Crystal  Space group  System  Theory  Result
ordered Nb0.5Ta0.5Mo  #225  -  GGA-PBEsol  unit-cell parameter a 6.390 Å; volumetric mass density 11.86 g/cm^3; ⟨dNN⟩ 2.767 Å; minimum nearest-neighbour distance 2.767 Å
Ga2Al4As2PSb3  #6  -  r2SCAN+D3(BJ)  longitudinal wave speed cL in a polycrystal 5.222 km s⁻¹; aggregate shear-wave velocity VS 2.998 km s⁻¹; θD from elastic constants 338.3 K
yttrium scandium silicide Y2Sc2Si3  #187  (11-20) face, 7.1 Å film  GGA-PBE  density of states within about 0.2 eV of the Fermi energy 0.867 states/eV per atom
MnP-type rhodium monogermanide  -  neutral germanium-on-rhodium antisite defect (GeRh), 32-atom cell  r²SCAN  density of states within about 0.4 eV of the Fermi energy 0.312 states/eV per atom
ordered Ge0.5Si2.5N4  #6  neutral krypton interstitial defect (Kr_i), 28-atom cell  r²SCAN  maximum host-atom displacement Δr_max 0.219 Å
antimony selenide iodide  #62  substitutional magnesium on the antimony site (MgSb), 25% Mg  PBE+D3(BJ)  unit-cell parameter a 8.999 Å; unit-cell edge length b 3.983 Å; unit cell dimension c 10.33 Å; average bond length at the dopant site (5 nearest neighbors) 2.761 Å; lattice volume change on a per-atom basis -0.137 %
B2 CoFe  Pm-3m  (110) surface, 5.9 Å film  GGA-PBE  work function 4.58 eV
ordered Ge0.5Sn0.5C  #160  (11-20) face, 5.1 Å film  GGA-PBE  surface energy 0.67 J m⁻²
intermetallic RhPtAl2  #123  neutral rhodium-on-platinum antisite defect (RhPt), under -2.25% of biaxial strain in the (001) plane, 32-atom cell  GGA-PBE  density of states within about 0.4 eV of the Fermi energy 0.495 states/eV per atom
yttrium scandium nitride YScN2  #123  (110) face, 9.5 Å film  PET-MAD-S 1.6 (machine-learned potential)  surface energy 1.08 J m⁻²
diantimony tritelluride  #166  ultrathin sheet, 1 layer  LDA  ionization potential (IP) 4.30 eV
BiSb3Se6  R3m  -  PET-MAD-S 1.6+D3(BJ) (machine-learned potential)  ΔEf -0.33 eV atom⁻¹